First-principles data

Ga$_4$PAsSb$_2$ (space group Pmm2) / DFT-r2SCAN / lowest zone-center optical phonon frequency (negative if imaginary) 52.64 cm⁻¹ / mean κ$_{lat}$ (T = 300 K) 18.91 W/(m·K) / directionally averaged lattice thermal conductivity at 300 K without isotope scattering 19.31 W/(m·K)
GaAl$_4$P$_2$As$_3$ (space group I$\bar{4}$m2), +1.5% uniaxial deformation along [110] / PET-OMat-S (machine-learned potential) / E$_{strain}$ 1.323 meV per atom / uniaxial stress (+ tensile, − compressive) 1.243 GPa